First-principles data

Crystal; Symmetry; Case; Method; d(Nb–Al) of the most stretched bond at compressive strain εc = 10% [Å]; d(Nb–Al) of the most stretched bond at compressive strain εc = 12% [Å]; d(Nb–Al) of the most stretched bond at compressive strain εc = 14% [Å]; d(Nb–Al) of the most stretched bond at compressive strain εc = 16% [Å]
NbAl₃; I4/mmm; D022 structure, in compression along [001], other stresses relaxed; DFT (r2SCAN); 2.771; 2.795; 2.826; 2.862